First-principles data

## NbSbTi₂, (110)-oriented slab, thickness ≈ 10 Å, indices referred to the ordered cell
r2SCAN results
density of states within about 0.2 eV of the Fermi level: 0.866 states/eV per atom

## GeNbRu in P-6m2, (11-20) slab, d_slab = 6.4 Å
MGGAC results
density of states within about 0.2 eV of the Fermi level: 0.830 states/eV per atom

## zirconium monosulfide, (100)-oriented slab, ≈9 Å thick, S → Te substitution at the outermost S sites
PBEsol results
density of states within about 0.2 eV of the Fermi level: 0.783 states/eV per atom

## PPd₂ in Fm-3m, (111) slab, d_slab = 19.6 Å
AM05 results
density of states within about 0.2 eV of the Fermi level: 0.645 states/eV per atom

## potassium hexafluoroplatinate(V) in R-3m, (11-20) slab, d_slab = 11.4 Å
r2SCAN+D3(BJ)+SOC results
remark: doubtful: the average over energy may be far from the value at the Fermi level itself, and can even change the other way
density of states within about 0.2 eV of the Fermi level: 0.701 states/eV per atom

## LaNiSb in P6₃/mmc
LDA results
density of states within about 0.2 eV of the Fermi level: 0.526 states/eV per atom

## NbSn2 in I4/mmm, (001) surface, 18.5 Å film
PBEsol results
density of states within about 0.2 eV of the Fermi level: 0.488 states/eV per atom

## ordered W₀.₅Mo₀.₅Si in P4mm, (110) slab, d_slab = 11.2 Å
HSEsol results
density of states within about 0.2 eV of the Fermi level: 0.387 states/eV per atom

## Mo₃Ti₄, (10-11)-oriented slab, approximately 11 Å thick, {433} in cubic notation, with niobium replacing the outermost titanium
HSEsol results
density of states within about 0.2 eV of the Fermi level: 0.948 states/eV per atom

## Co₂NiY₃ in P4/mmm, (110) slab, d_slab = 7.0 Å
r2SCAN results
density of states within about 0.2 eV of the Fermi level: 0.696 states/eV per atom
spin polarisation near the Fermi level: -13.36 %
largest spin moment on one atom: 1.544 μB

## Pd₃Te₂ in R32, (0001) slab, d_slab = 10.6 Å
r2SCAN+rVV10 results
density of states within about 0.2 eV of the Fermi level: 0.673 states/eV per atom

## C₂SbSiTi₄ in P-6m2, (11-20) slab, d_slab = 7.8 Å
optPBE-vdW results
density of states within about 0.2 eV of the Fermi level: 0.537 states/eV per atom

## SrPtCuAs2 in P4/nmm
PBEsol results
density of states within about 0.2 eV of the Fermi level: 0.240 states/eV per atom
shear modulus (Hill average): 38.58 GPa
Young's modulus (Hill average): 102.4 GPa
elastic constant C11: 140.0 GPa
elastic constant C12: 73.58 GPa
elastic constant C13: 76.97 GPa

## Al₃PdSi₂Y₃ in P-62m, (10-10) slab, d_slab = 17.8 Å
LDA results
density of states within about 0.2 eV of the Fermi level: 0.384 states/eV per atom

## Ag₂GaS₃ in Cc, (010) slab, d_slab = 12.0 Å
r2SCAN-L results
density of states within about 0.2 eV of the Fermi level: 0.708 states/eV per atom

## CoFeTa₄ in I422, (100) slab, d_slab = 9.0 Å
HSE06 results
remark: doubtful: the k-mesh, or the interpolation on it, may be too coarse
density of states within about 0.2 eV of the Fermi level: 0.646 states/eV per atom

## HfTaS2Se2 in C2/m, sheet, 4 layers
r2SCAN+rVV10+SOC results
density of states within about 0.2 eV of the Fermi level: 0.393 states/eV per atom

## Au₂SiTe₄ in I-42m, (101) slab, d_slab = 5.2 Å
PBEsol results
density of states within about 0.2 eV of the Fermi level: 0.819 states/eV per atom

## SiTi₂ in P-62m, (10-10) slab, d_slab = 5.9 Å
r2SCAN results
density of states within about 0.2 eV of the Fermi level: 1.517 states/eV per atom

## La3Ni2N3P2 in I4/mmm
WC results
density of states within about 0.2 eV of the Fermi level: 0.337 states/eV per atom

## Al₂CuRu in Fm-3m, (110) slab, d_slab = 4.2 Å
HSE06 results
density of states within about 0.2 eV of the Fermi level: 0.338 states/eV per atom

## Co₃FeGe in Cmcm, (001) slab, d_slab = 7.9 Å
PBEsol results
density of states within about 0.2 eV of the Fermi level: 0.835 states/eV per atom
spin polarisation near the Fermi level: -52.47 %
largest spin moment on one atom: 2.894 μB

## LaCoC in P21/c, (001) surface, 11.1 Å film
BLYP results
density of states within about 0.2 eV of the Fermi level: 0.728 states/eV per atom

## Sr3YZn4 in P4/mmm, (110) surface, 13.2 Å film
HISS results
density of states within about 0.2 eV of the Fermi level: 0.692 states/eV per atom

## Ga₃In₂NiY₃ in P-62m
r2SCAN results
density of states within about 0.2 eV of the Fermi level: 0.370 states/eV per atom

## Au₆BaSr₂, (10-10)-oriented slab, film thickness ca. 7 Å, Miller–Bravais indices {11-20} in the underlying hexagonal lattice
HSE06 results
density of states within about 0.2 eV of the Fermi level: 0.198 states/eV per atom

## Cu₂V in P6/mmm, (10-10) slab, d_slab = 10.7 Å
r2SCAN results
density of states within about 0.2 eV of the Fermi level: 0.910 states/eV per atom

## CrB-type zirconium monosilicide, (100) slab, d_slab = 5.6 Å
HISS results
density of states within about 0.2 eV of the Fermi level: 0.538 states/eV per atom

## MgNi2Ga in P4/mmm, (110) surface, 4.1 Å film
r2SCAN+rVV10 results
remark: doubtful
density of states within about 0.2 eV of the Fermi level: 0.786 states/eV per atom

## SSc₄ in R-3m, (10-11) slab, d_slab = 5.8 Å
r2SCAN+rVV10 results
remark: doubtful: the cells may differ in a second way, such as a distortion that only some of them made, so their differences needn't come from the stated change
density of states within about 0.2 eV of the Fermi level: 1.294 states/eV per atom

## AuIrSr₄ in P4/mmm, (101) slab, d_slab = 8.5 Å
PBEsol results
density of states within about 0.2 eV of the Fermi level: 0.440 states/eV per atom

## AuPd₂Sn₄ in R-3m, (10-11) slab, d_slab = 11.2 Å
HSE06 results
density of states within about 0.2 eV of the Fermi level: 0.263 states/eV per atom